DFT results

- a-InGaZnO4 at a low density of 5.53 g/cm³, Ga atom (bonded to 4 O; 3.66 Å from the defect) at interstitial H (charge -1; as a hydroxyl; nearest metals In at 2.6 Å, Ga at 2.6 Å, Ga at 3.1 Å, In at 3.3 Å and Ga at 3.4 Å): LAK on r2SCAN geometries (remark: such values missed their lab check; a learned potential made the glass; metals trap two of the electrons, and in HSE06 such forms are almost never as stable as charge +1) quadrupole coupling C_Q of ⁷¹Ga -12.2 MHz
- amorphous Ga2O3, Ga atom (neighbours O at 1.87, 1.91, 1.91 and 2.01 Å; H at 1.72 Å; nearest metal Ga at 2.86 Å; 1.72 Å from the defect) at an O vacancy holding one H (charge -1; as H on metal; the missing O was bonded to 3 Ga; nearest metals Ga at 1.8 Å, Ga at 1.9 Å, Ga at 2.4 Å, Ga at 3.3 Å and Ga at 3.6 Å): HSE06 on r2SCAN geometries (remark: such values missed their lab check; a learned potential made the glass; metals trap two of the electrons, and in HSE06 such forms are almost never as stable as charge +1) quadrupole coupling C_Q of ⁷¹Ga -15.8 MHz, field-gradient asymmetry η 0.84